Computed values

Ti3W3Al2 (R32), (10-10) surface, 10.2 Å film | HSEsol | calculated band gap Eg: 0.00 eV
Tl3AsSe2S (Cm) | DFT-r2SCAN | hole effective mass mh* harmonically averaged over directions: 0.443 m0 | E_mix (ref. Tl₃AsSe₃ and Tl₃AsS₃, both R3m): 1.817 meV/atom
silver dicyanamide (No. 62), Te_Ag defect, 1 in 8 | DFT-HSE06 (remark: doubtful: it includes the strain energy of another functional's geometry) | ΔE_sub: 1.58 eV
Hf2RuPdBi2 (I-42d) | PET-OMat-S (machine-learned potential) (remark: without LO-TO splitting) | maximum zone-center phonon frequency (no LO-TO splitting): 192 cm⁻¹
NiAs-type IrSn, Zr_Sn defect, 4.17% Zr | DFT-r2SCAN | density of states N(E) averaged over approximately EF ± 0.4 eV: 0.400 states/eV per atom
MgZrAl, (101̄0)-oriented film, about 14 Å thick (on the ordered crystal's own axes), with Ga for the outermost Al | DFT-r2SCAN (remark: doubtful: the average over energy may be far from the value at the Fermi level itself, and can even change the other way) | density of states N(E) averaged over approximately EF ± 0.2 eV: 0.747 states/eV per atom
Ba₂NbN₃ (No. 15), V_N× defect (site 2 of 4), 24-atom cell | DFT-r2SCAN | average nearest-neighbor outward relaxation at the defect site: -0.057 Å | greatest distance moved by any host atom: 0.228 Å
PdPtGe (No. 186), (101̄0) surface plane, 7.1 Å film | DFT-PBEsol | density of states N(E) averaged over approximately EF ± 0.2 eV: 0.556 states/eV per atom